{"formula": "B3 N4 Sc1", "sg": "C2/m", "xc": "rev-vdW-DF2", "density [g/cm³]": 3.174, "mean distance to the nearest neighbour [Å]": 1.534, "lattice constant a [Å]": 11.40, "lattice constant b [Å]": 2.579, "lattice constant c [Å]": 9.877, "β of the conventional cell [°]": 105.9}
{"formula": "monoclinic wolframite ScNbO4", "case": "(001) biaxial strain, ε = +1%", "xc": "rSCAN", "volume [Å³/atom]": 12}
{"formula": "CSi3", "sg": "C2/m", "xc": "r²SCAN", "volume [Å³/atom]": 15}
{"formula": "zinc-blende AlAs", "sg": "F-43m", "xc": "GW (G0W0 from PBE)", "calculated band gap [eV]": 2.1, "expt.": "band gap = 2.16 eV (approximate)"}